We ran r²SCAN+rVV10 on a single Pd adatom at an A step (with a square microfacet) of Os(0001) and found that its distance to the nearest Os atom (at the step's foot) is 2.64 Å, its Bader charge (at the step's foot) is -0.14 e and its magnitude of its Hirshfeld spin moment (at the step's foot) is 0.00 μB.

When the Si-terminated HfSi(210) slab with SiH₃SiHSiH₃ adsorbed (bulk axes b < c < a) is calculated with r²SCAN+rVV10//rev-vdW-DF2 (remark: the same calculation in rev-vdW-DF2 missed its lab check), the formation energy (against SiH4(g) and H2(g)) is -2.25 eV.

We ran LAK on r²SCAN geometries on a Zn atom (bonded to 4 O at 1.90 to 2.05 Å) (the lower in coupling of 2 such) in In-Ga-Zn oxide (amorphous, 1:1:2 metal atomic ratio) (defect-free, melt-quenched sample 7) (remark: such values missed their lab check; a learned potential made the glass) and found that its quadrupole coupling C_Q of ⁶⁷Zn is -22.0 MHz.

When the aqueous reaction Si(OH)₃-NHSi(NH₂)₃ + HF + H₃O⁺ (Si–N cleavage, silicon nitride cluster model) (3 extra explicit H2O, [preassociated etchant] = 1 M, associative mechanism) is calculated with ωB97M-V/C-PCM//B3LYP-D4 (remark: this method missed its lab check; ωB97M-V's Si-N barriers are far below those from measured etch rates), the Gibbs energy barrier at 25 °C (largest rise from the reactants or any minimum reached first) is 33.7 kJ/mol and the log10 of the Eyring rate per bond in s⁻¹ (25 °C, 1 mol/L of preassociated etchant) is 6.9.

We ran r²SCAN+rVV10 on MoF6 adsorbed on bare Pd(111) (coverage 0.95 per nm², intact) and found that its shortest bond from adsorbate F to surface Pd is 2.37 Å and its largest change in Mo-F bond length on adsorption is 0.062 Å.

When a Si dangling bond (backed by two Si and one Ge, a model of the Pb1 centre) near the interface of SiO₂/Si₀.₅Ge₀.₅(001) interface with the Si₀.₅Ge₀.₅ strained to Si (1.0 Å into the Si0.5Ge0.5 from interface 1, total charge 0, reaction: Si• + HCl → Si-Cl + H) is calculated with RPBE (remark: one path at one site in one model; not checked against measurements), the reaction energy (final less initial state) is 1.48 eV.

We ran ωB97X-D3(BJ) on the reactant complex of the gas-phase ligand exchange WH3Cl2 + AlH3 → WH4Cl + AlH2Cl (doublet) and found that its H-Al Mayer bond order (longer additional bond between the two reactants) is 0.15, its total Hirshfeld charge on the first reactant's atoms is -0.01 e and its net spin population on the first reactant's atoms is 0.97.

When Sn on Zn's site in zinc-blende ZnS in F-43m (in its lowest form at each charge) is calculated with HSE06 hybrid DFT (remark: not checked against measurements), the relaxation volume (charge +1, Fermi level at the valence band top) is 18.9 Å³, the relaxation volume (charge +1, Fermi level at the conduction band bottom) is 29.0 Å³, the slope of the formation energy with tensile biaxial strain in the (001) plane (charge +1, Fermi level at the valence band top) is -73 meV/% and the slope of the formation energy with tensile strain under uniaxial stress along [110] (charge +1, Fermi level at the valence band top) is -37 meV/%.

When an O atom (bonded to 2 In and 2 Zn; 3.34 Å from the defect) at an O vacancy holding two H (charge 0; as two H on metals; the missing O was bonded to 1 In, 1 Ga and 2 Zn; nearest metals Ga at 1.8 Å, Zn at 2.1 Å, In at 2.4 Å, Zn at 2.6 Å and Ga at 3.3 Å) in In-Ga-Zn oxide (amorphous, 1:1:4 metal atomic ratio) is calculated with r2SCAN meta-GGA (remark: such values missed their lab check; a learned potential made the glass), the quadrupole coupling C_Q of ¹⁷O is 3.28 MHz and the field-gradient asymmetry η is 0.32.

When the reaction In-O-H* + GaMe3 → In-O-GaMe2* + CH4 (next cycle's ligand exchange; following O-H* + InMe3 → O-InMe2* + CH4 and then O-InMe2* + H2O → O-InMe(OH)* + CH4 and then O-InMe(OH)* + H2O → O-In(OH)2* + CH4; the grafted In is bonded to one O and one OH of the surface) on α-cristobalite SiO2(101) with 4.9 single silanols per nm² (1.63 nm² cell) is calculated with r²SCAN+rVV10 (remark: this method missed its lab check on barriers; a barrierless path may exist; a higher saddle may lie on the way; the saddle covers only a later part of the step; the starting surface has a lower form), the activation barrier (from the start of the path) is 1.58 eV and the transition-state energy (relative to the separated reactants) is -0.40 eV.

When an O atom (bonded to 3 Ga at 1.85 to 1.88 Å) in amorphous In-Ga oxide (In:Ga = 1:2) (defect-free, quenched sample 8) is calculated with LAK on r²SCAN geometries (remark: such values missed their lab check; a learned potential made the glass), the quadrupole coupling C_Q of ¹⁷O is 6.29 MHz.

When a defect pair of La replacing Al and La replacing Al in alpha-aluminium oxide in R3̄c, No. 167 (charge +1, spin 1/2, about C1 symmetry, nucleus: O with 2 Al at 1.88 to 1.94 Å and 2 La at 2.20 to 2.41 Å, 2.16 Å from the atom with the most spin) is calculated with HSE06 hybrid DFT, the isotropic ¹⁷O hyperfine coupling a is -68.0 MHz, the axial ¹⁷O hyperfine coupling b (A∥ = a + 2b) is -65.8 MHz, the quadrupole coupling eQVzz/h of ¹⁷O is -6.36 MHz, the field-gradient asymmetry η is 0.75, the net spin on the atom (in its Voronoi cell) is 0.389 electrons and the net s spin on the atom (in its PAW sphere) is 0.011 electrons.

We ran rev-vdW-DF2//r²SCAN+rVV10 on the reaction Pb* + 2 F* + HCl(g) → Pb vacancy + PbFCl(g) + HF(g) at a top Pb atom (originally bonded to 7 F) on PbF₂(111) in the β phase (lateral cell area of 1.35 nm²) (remark: r2SCAN+rVV10 missed its lab check on which materials etch; may include a rearrangement of the surface; the vacancy's form may be peculiar to r2SCAN+rVV10) and found that its overall reaction energy per atom removed is 2.95 eV.

We ran DD-r²SCAN on a native O interstitial in ordered Hf₀.₅Zr₀.₅O₂ in Pc, No. 7 (total spin moment of 0 μB in the +2 charge state and 1 μB in the +1 charge state, with a metastable structure in the +2 charge state) (remark: one charge is never the lowest (negative U); such values missed their lab check) and found that its relaxation energy (charge +1, from the geometry of charge +2) is 4.35 eV.

We ran DFT (PBEsol) on HfO₂ (polar orthorhombic, No. 29) doped with Y and V on 6.25% and 6.25% of the cation sites respectively (stress-free, one SQS (Hf₂₈Y₂V₂O₆₄), homogeneous switching, polar layers become spacers and spacers become polar) (remark: not checked against measurements; another path to the same state is lower) and found that its switching barrier is 53.0 meV per formula unit.

When the W surface vacancy of Si-terminated WSi₂(101) in the C11b structure (ideal bulk truncation, energetically most favorable termination) is calculated with PBEsol + transition-state theory with r²SCAN vibrations (remark: the same calculation in r2SCAN missed its lab check on pure metals' adatoms; a lower path may exist; a lower form of the defect may exist; may depend on the cell's size; may not be converged with the cell's size; uses lower magnetic states in which it wasn't relaxed; this ideal face wouldn't be stable in equilibrium), the log10 of the defect's own diffusion coefficient in cm²/s at 300 °C (across [010]) is -35.1, the log10 of the surface mass-transport diffusivity δD in cm³/s at 100 °C (across [010], stoichiometric crystal) is -78.0, the log10 of the surface mass-transport diffusivity δD in cm³/s at 300 °C (across [010], stoichiometric crystal) is -53.1 and the log10 of the surface mass-transport diffusivity δD in cm³/s at 400 °C (across [010], stoichiometric crystal) is -46.3.

When polar orthorhombic (Pca21) HfO2 with Lu on 6.25% of the cation sites and compensating vacancies on 1.56% of the O sites ((111) film at -2% biaxial strain, one quasi-random Hf30Lu2O63 cell) is calculated with r²SCAN+rVV10, the effective coordination number of Lu is 6.3, the mean bond length of Lu is 2.199 Å, the effective coordination number of Hf is 6.7, the mean bond length of Hf is 2.115 Å, the effective coordination number of O is 3.4 and the mean bond length of O is 2.118 Å.

When one O₂ molecule on suspended graphene containing a double vacancy whose 4 edge atoms are replaced by N is calculated with rev-vdW-DF2 on r²SCAN+rVV10 geometries (remark: r2SCAN+rVV10 missed its lab check on the few such cases measured; the gas bonds to the opening on its way, and may stay there; the molecule splits and forms again on the way; the molecule can also react with the sheet; partly strain, at r2SCAN+rVV10's lattice constant), the energy relative to the free gas (at the transition state for passing through) is 2.25 eV and the barrier to pass through the sheet from its physisorption well is 2.40 eV.

We ran r²SCAN on r²SCAN+rVV10 geometries on an O atom (bonded to Ru, and to Ta of the surface; one of 4 alike) of intact adsorbed RuO4 on clean (100) facet of the cubic polymorph of TaN (distorted structure) (surface concentration Γ = 0.65 nm⁻²) (remark: the thin slab distorts; the surface is metastable, as it has a lower form; partly dissociated, with a bond stretched by over 18%; may be in another magnetic state; a bond of the surface opens) and found that its Bader charge of O (ground state) is -0.97 e, its Bader charge of O (with the core hole, counting its charge) is -0.65 e and its adsorbate's gain of Bader electrons with the core hole (which overstates the charge transfer) is 0.78.

We ran harmonic transition-state theory on optB88-vdW//rev-vdW-DF2 on Ni(CH₂CHCH₂)₂* ⟶ Ni(CH₂CHCH₂)* + CH₂CHCH₂* on Al/Ni-terminated NiAl(110) with a C₂H₅ areal density of 5.3 per nm² (simulation cell of 0.94 nm² in the surface plane) (remark: the same calculation in rev-vdW-DF2 missed its lab check on clean surfaces' barriers; the layer has a lower arrangement that the search missed; the layer rearranges into a higher form than its reference, and a lower one may exist; may be too fast, as any rise to the separated fragments isn't counted) and found that its log10 of the forward rate constant in s⁻¹ (200 °C) is -5.8, its log10 of the forward rate constant in s⁻¹ (300 °C) is -2.7, its log10 of the forward rate constant in s⁻¹ (400 °C) is -0.5 and its log10 of the reaction probability per collision from the gas (300 °C, if the layer doesn't block it) is -14.6.

We ran DFT (PBEsol) on NbOI₂-type NbOClBr monolayer, Cl above / Br below (in a form with the cell's two metals shifted opposite ways, on its own relaxed lattice) (remark: not checked against measurements) and found that its energy relative to the polar form is 3.64 meV per 8-atom cell.

When a defect pair of H in an interstitial position and Ca replacing Hf in m-hafnium dioxide (ground-state configuration in each charge state) is calculated with HSE06 hybrid DFT (remark: not checked against measurements), the lowest principal value of the elastic dipole (positive if it expands the crystal) (charge -1, Fermi level at the valence band top) is 5.9 eV, the middle principal value of the elastic dipole (positive if it expands the crystal) (charge -1, Fermi level at the valence band top) is 8.2 eV and the highest principal value of the elastic dipole (positive if it expands the crystal) (charge -1, Fermi level at the valence band top) is 17.2 eV.

When the removal of one surface atom as H2O(g) on clean hexagonal La₂O₃(0001) after uptake of 5.8 HCl/nm² (lateral cell area of 1.20 nm²) is calculated with rev-vdW-DF2//r²SCAN+rVV10 (remark: not checked against measurements; a rebuilt layer, which a real surface needn't reach; an upper bound), the removal energy (at the easiest site found, with any ligands taken from the surface) is 1.28 eV.

When a defect pair of a missing As atom and Si replacing As in zinc-blende gallium(III) arsenide (charge +1, spin 1/2, about Cs symmetry, nucleus: Ga with 3 As at 2.40 Å, 4.34 Å from the atom with the most spin, mean of 2 alike) is calculated with PBEsol on HSE06 geometries (remark: this charge is never the stable one; the isotropic part lacks core polarization), the isotropic ⁶⁹Ga hyperfine coupling a is 17.6 MHz and the axial ⁶⁹Ga hyperfine coupling b (A∥ = a + 2b) is 15.2 MHz.